First-principles data

Calculations on interstitial C near the interface of SiO2 on the polar faces of 4H-SiC (0.9 Å into the amorphous SiO2 from interface 2, the C face, (000-1), of 4H-SiC against SiO2, bonded to 2 O + 1 Si at charge +1, bonded to 2 O + 2 Si at charge -2) with DFT-HSE06 (remark: one site in one model; the defect moves or rebonds away from this site; its depth differs with its charge; this method missed its lab check) yield an isotropic C-13 hyperfine coupling of the atom with the most spin (charge state -1) of 132.1 MHz.